DFT results

ScCd<sub>3</sub> [#194], r²SCAN geometry | PBEsol + Boltzmann transport with a constant relaxation time (remark: the same calculation in r2SCAN missed its lab check on Hall coefficients for a constant mean free path; the mean Hall coefficient's sign depends on the scattering that is assumed) | ordinary R<sub>H</sub> (B ∥ a, B → 0, 295 K) -0.735 ×10⁻¹⁰ m³/C | low-field ordinary Hall coefficient R<sub>H</sub> at 295 K for B ∥ c 0.891 ×10⁻¹⁰ m³/C | ordinary Hall effect (OHE) coefficient averaged over orientations at 295 K (weak field, negative for electrons) -0.193 ×10⁻¹⁰ m³/C
CuBe<sub>2</sub> [#227], r²SCAN geometry | r²SCAN + Boltzmann transport with a constant relaxation time (remark: this method missed its lab check on Hall coefficients for a constant mean free path; the mean Hall coefficient's sign depends on the scattering that is assumed) | ordinary Hall coefficient for ω<sub>cτ</sub> ≪ 1 at 295 K (R<sub>H</sub> < 0 for electrons) -0.214 ×10⁻¹⁰ m³/C
SrPd<sub>2</sub>Bi<sub>2</sub> [#11], crystal structure from r2SCAN, cell edges b, a, c in order of increasing length | PBEsol + Boltzmann transport with a constant mean free path (remark: the same calculation in r2SCAN missed its lab check; without dispersion, so weakly bound layers or chains may lie too far apart; a component's sign depends on the scattering that is assumed; so anisotropic that a polycrystal's value can lie far from the mean) | ordinary Hall effect (OHE) coefficient averaged over orientations at 295 K (weak field, negative for electrons) 1.94 ×10⁻¹⁰ m³/C
BaPt<sub>2</sub> [#227], r²SCAN geometry | PBEsol + Boltzmann transport with a constant relaxation time (remark: the same calculation in r2SCAN missed its lab check on Hall coefficients for a constant mean free path; the mean Hall coefficient's sign depends on the scattering that is assumed) | ordinary Hall coefficient for ω<sub>cτ</sub> ≪ 1 at 295 K (R<sub>H</sub> < 0 for electrons) 1.27 ×10⁻¹⁰ m³/C
NbPSe [#71], crystal structure from r²SCAN, cell edges a, b, c in order of increasing length | r²SCAN + Boltzmann transport with a constant relaxation time (remark: this method missed its lab check on Hall coefficients for a constant mean free path; a component's sign depends on the scattering that is assumed; so anisotropic that a polycrystal's value can lie far from the mean) | ordinary R<sub>H</sub> (B ∥ a, B → 0, 295 K) 2.23 ×10⁻¹⁰ m³/C | ordinary R<sub>H</sub> at 295 K (H ∥ b, low-field limit, negative if electron-like) -2.82 ×10⁻¹⁰ m³/C | low-field ordinary Hall coefficient R<sub>H</sub> at 295 K for B ∥ c -2.65 ×10⁻¹⁰ m³/C | ordinary Hall effect (OHE) coefficient averaged over orientations at 295 K (weak field, negative for electrons) -1.08 ×10⁻¹⁰ m³/C
Al2Ti [Cmmm], axes a < c < b | r²SCAN + Boltzmann transport with electron-phonon scattering (remark: this method missed its lab check on Hall coefficients for a constant mean free path) | ordinary R<sub>H</sub> (B ∥ a, B → 0, 295 K) -5.81 ×10⁻¹⁰ m³/C | ordinary R<sub>H</sub> at 295 K (H ∥ b, low-field limit, negative if electron-like) -2.39 ×10⁻¹⁰ m³/C | low-field ordinary Hall coefficient R<sub>H</sub> at 295 K for B ∥ c 1.04 ×10⁻¹⁰ m³/C | ordinary Hall effect (OHE) coefficient averaged over orientations at 295 K (weak field, negative for electrons) -2.38 ×10⁻¹⁰ m³/C | 295 K Hall mobility calculated from directional means (phonon scattering only) 15 cm² V⁻¹ s⁻¹
Cu3Au-type HfIr<sub>3</sub>, r²SCAN geometry | r²SCAN+SOC + Boltzmann transport with a constant relaxation time (remark: the same calculation in r2SCAN missed its lab check on Hall coefficients for a constant mean free path) | ordinary Hall coefficient for ω<sub>cτ</sub> ≪ 1 at 295 K (R<sub>H</sub> < 0 for electrons) 2.27 ×10⁻¹⁰ m³/C
LuZn<sub>3</sub> [#62], crystal structure from r2SCAN, cell edges b, a, c in order of increasing length | r²SCAN + Boltzmann transport with a constant mean free path (remark: this method missed its lab check; a component's sign depends on the scattering that is assumed) | ordinary R<sub>H</sub> (B ∥ a, B → 0, 295 K) 2.69 ×10⁻¹⁰ m³/C | ordinary R<sub>H</sub> at 295 K (H ∥ b, low-field limit, negative if electron-like) -0.072 ×10⁻¹⁰ m³/C | low-field ordinary Hall coefficient R<sub>H</sub> at 295 K for B ∥ c 6.15 ×10⁻¹⁰ m³/C | ordinary Hall effect (OHE) coefficient averaged over orientations at 295 K (weak field, negative for electrons) 2.92 ×10⁻¹⁰ m³/C
filled skutterudite LaOs<sub>4</sub>Sb<sub>12</sub>, r²SCAN geometry | r²SCAN + Boltzmann transport with a constant relaxation time (remark: this method missed its lab check on Hall coefficients for a constant mean free path) | ordinary Hall coefficient for ω<sub>cτ</sub> ≪ 1 at 295 K (R<sub>H</sub> < 0 for electrons) 25.2 ×10⁻¹⁰ m³/C
B2 ScRh [#221], r²SCAN geometry | r²SCAN + Boltzmann transport with a constant relaxation time (remark: this method missed its lab check on Hall coefficients for a constant mean free path) | ordinary Hall coefficient for ω<sub>cτ</sub> ≪ 1 at 295 K (R<sub>H</sub> < 0 for electrons) 4.12 ×10⁻¹⁰ m³/C
Na<sub>2</sub>Au [#140], r²SCAN geometry | HSE06 + Boltzmann transport with a constant relaxation time (remark: the same calculation in r2SCAN missed its lab check on Hall coefficients for a constant mean free path; a component's sign depends on the scattering that is assumed; so anisotropic that a polycrystal's value can lie far from the mean) | ordinary R<sub>H</sub> (B ∥ a, B → 0, 295 K) -1.39 ×10⁻¹⁰ m³/C | low-field ordinary Hall coefficient R<sub>H</sub> at 295 K for B ∥ c 1.19 ×10⁻¹⁰ m³/C | ordinary Hall effect (OHE) coefficient averaged over orientations at 295 K (weak field, negative for electrons) -0.530 ×10⁻¹⁰ m³/C
Li<sub>2</sub>CdSn [#225], r²SCAN geometry | LAK + Boltzmann transport with a constant relaxation time (remark: the same calculation in r2SCAN missed its lab check on Hall coefficients for a constant mean free path; the lattice has imaginary phonons at 295 K in one or more functionals; the mean Hall coefficient's sign depends on the scattering that is assumed) | ordinary Hall coefficient for ω<sub>cτ</sub> ≪ 1 at 295 K (R<sub>H</sub> < 0 for electrons) -0.870 ×10⁻¹⁰ m³/C